Calculated properties

Ge, Al_Ge–Si_Ge by r²SCAN -> pair binding energy (Al_Ge⁻ + Si_Ge⁰ ⇌ (Al_Ge–Si_Ge)⁻, energy cost of separating the pair) -0.05 eV
ZnO, Mg_Zn–V_Zn by HSE (remark: shallow levels aren't counted) -> q_max (most positive stable charge) 1 e, minimum stable defect charge q -2 e
wurtzite AlN (P63mc), Li on Al's site next to Li on Al's site by r²SCAN (remark: Li_Al–Li_Al can rearrange into a lower defect) -> pair binding energy (Li_Al⁻ + Li_Al⁰ ⇌ (Li_Al–Li_Al)⁻, energy cost of separating the pair) 0.30 eV, pair binding energy (Li_Al⁻ + Li_Al⁻ ⇌ (Li_Al–Li_Al)²⁻, energy cost of separating the pair) -0.26 eV, pair binding energy (Li_Al²⁻ + Li_Al⁻ ⇌ (Li_Al–Li_Al)³⁻, energy cost of separating the pair) -0.62 eV
ZnTa₂N₄ (Fd3̄m), (110) facet, terminated by a half-occupied layer of N over a half-occupied layer of Ta, a half-occupied layer of N and ZnTaN₂, from the bulk band edges by HSE -> electron affinity χ 4.8 eV
chalcostibite CuSbS2 (Pnma), Sb on Cu's site, in the growth that favours it most by r²SCAN+rVV10 with HSE06 band edges (remark: further charges may be stable) -> charge-state +2 formation energy (E_F at the VB maximum) 0.60 eV, charge-state +1 formation energy (E_F at the VB maximum) 1.71 eV, charge-state 0 formation energy (E_F at the VB maximum) 2.63 eV
TiCoAs (Pnma), (001) facet, terminated by Co over As by r²SCAN -> WF 4.3 eV
ScFeGe (P6̄2m), (101̄0) facet, terminated by Sc over Ge by r²SCAN -> perpendicular relaxation of the outermost scandium atoms away from the slab's central plane -0.15 Å
LiSbF₆ (R3̄), V_Li, defect formation energy minimized over growth conditions by r²SCAN with HSE06 band edges (remark: further charges may be stable) -> charge-state +1 formation energy (E_F at the VB maximum) 1.70 eV, charge-state 0 formation energy (E_F at the VB maximum) 1.13 eV, charge-state -1 formation energy (E_F at the VB maximum) 4.00 eV
monoclinic HfO₂, Si_Hf–Y_Hf by PBE0 -> acceptor level (0/−) above E_v 1.37 eV
CaGa₂As₂ (R3̄m), (101̄1) facet, terminated by a half-occupied layer of Ca over As, from the bulk band edges by r²SCAN -> ionization potential (IP) 2.6 eV
α-quartz-type GaAsO₄ (P3₁21), hole trapped by its own lattice distortion by r²SCAN -> self-trapping energy 0.88 eV, trap level above the valence band edge 2.21 eV, structural distortion energy ΔE_dist 1.33 eV, hopping activation energy E_a 0.43 eV
Ba2LaSbO6 (R-3), Sb vacancy, in the growth that favours it most by r²SCAN with HSE06 band edges (remark: further charges may be stable) -> formation energy (E_F = E_g/2) 3.90 eV
ordered Ba₀.₇₅Sr₀.₂₅O (Cmmm), V_Ba, Wyckoff 2a (0, 0, 0), at the chemical potential limit that most favors the defect by r²SCAN with HSE06 band edges (remark: further charges may be stable) -> charge-state -1 formation energy (E_F at the VB maximum) 2.57 eV, charge-state -2 formation energy (E_F at the VB maximum) 3.10 eV
Y₀.₇₅Ta₀.₂₅B₂ (P6/mmm), random solid solution by r²SCAN -> mixing energy -25.8 meV/atom, regular solution parameter Ω -0.412 eV per shared site, D_calc 6.61 g/cm³, deviation from Vegard's law, (V − V_Vegard)/V_Vegard -1.4 %
L12 PdCu₃ (Pm3̄m), Cu/Pd site exchange, charge: 0 by r²SCAN -> energy required to interchange two atoms on nearby lattice sites 0.33 eV
Ca₃AlO (Pm3̄m), (111) facet, terminated by a half-occupied layer of O over Ca₃Al by r²SCAN -> surface formation energy 1.1 J m⁻²
Ca₃GeN₃ (R3̄), (101̄1) facet, terminated by Ca over N, from the bulk band edges by HSE -> electron affinity χ 1.6 eV
YbNi2B2C (I4/mmm), (112) surface, ending in B over YbNi2C by r²SCAN -> perpendicular relaxation of the outermost boron atoms away from the slab's central plane -0.20 Å
MgGe₂O₅ (P1̄), Geᵢ by HSE (remark: further charges may be stable) -> transition level (4+/2+) above E_v 2.90 eV, transition level (4+/2+) below E_c 1.76 eV, transition level (2+/0) above E_v 3.47 eV, transition level (2+/0) below E_c 1.19 eV
Al₂CS (P4̄m2), C_Al by r²SCAN with HSE06 band edges -> donor level (+/0) above E_v 1.15 eV, donor level (+/0) below E_c 0.04 eV
NdOCl (P4/nmm), Mg on Nd's site, in the growth that favours it most by r²SCAN with HSE06 band edges (remark: further charges may be stable) -> formation energy (E_F = E_g/2) 0.50 eV
monoclinic PrSc₃(BO₃)₄, (102̄) facet, terminated by a half-occupied layer of B₄O₁₂ over PrSc₃, from the bulk band edges by HSE (remark: 4f levels left out) -> electron affinity χ 2.2 eV
SbO(AsO₄) (P2₁2₁2₁), Asᵢ by r²SCAN with HSE06 band edges (remark: further charges may be stable) -> zero-phonon line (ZPL) for electron capture at q = +2 2.30 eV, reorganisation energy λ for electron capture by a centre of charge +2 1.38 eV, mean phonon energy E_ph for capture of an electron by the +2 charge state 49 meV, lower bound on the Huang–Rhys factor S for electron capture in charge state +2 28.4, classical ΔE_b for nonradiative electron capture at charge +2 0.15 eV, luminescence peak if a centre of charge +2 captures an electron radiatively 0.92 eV
Pr₅Tl₃ (I4/mcm), (110) facet, terminated by Pr₂Tl₂ over 2 Pr by r²SCAN -> WF 3.4 eV
Fe3Al9Si (P63/mmc), (10-11) surface, ending in 2 Al over Fe2Si by r²SCAN -> WF 4.3 eV
Zr2Si (I4/mcm), (100) surface, ending in Zr over Si by r²SCAN -> perpendicular relaxation of the outermost zirconium atoms away from the slab's central plane -0.13 Å
MoO₃ (Pna2₁), (110) facet, terminated by a half-occupied layer of O over a half-occupied layer of O and Mo₂O₃ by r²SCAN -> E_CBM − E_SS (lowest unoccupied surface state) 0.17 eV, half the trace of the surface stress tensor (tensile positive) 0.9 N/m
PbY₂I₂ (R3̄m) by r²SCAN+rVV10 -> cell volume per atom 35 A^3/atom
SrHg₂Cl₆ (C2/m) by r²SCAN+rVV10 -> layer exfoliation energy 13.9 meV Å⁻², per-atom exfoliation energy 46 meV/atom, exfoliation energy relative to a lower-energy bulk stacking 17.3 meV Å⁻², ionisation energy of the monolayer 7.66 eV
MnInAlTe₄ (I4̄), (100) facet, terminated by a half-occupied layer of Te over MnInAl by r²SCAN+rVV10 -> magnetic moment within the atomic spheres of the uppermost Mn atoms 4.33 Bohr magnetons
tetragonal perovskite SrSnO₃, Oᵢ by r²SCAN with HSE06 band edges (remark: further charges may be stable) -> emission linewidth at room temperature for hole capture by the -2 charge state 0.65 eV
WS2 (P-6m2), Mo on W's site, site 2h at 1/3 2/3 0.32, in the growth that favours it most by r²SCAN+rVV10 with HSE06 band edges (remark: further charges may be stable) -> formation energy (E_F = E_g/2) -0.01 eV